Calculated properties

Crystal & Space group & System & Theory & Sn's donor level below the conduction-band bottom, by HSE06 [eV] & Defect's acceptor level by HSE06, above the valence-band top [eV] & Defect's deepest level by HSE06, from the nearer band edge [eV] \\
\hline
ordered In$_{0.5}$Al$_{0.5}$P & Pna2$_{1}$ & Sn at the Al position (SnAl) & the study of a defect in HSE06 (with r2SCAN+rVV10's lattice and size correction) & 0.32 & 2.45 & 0.32 \\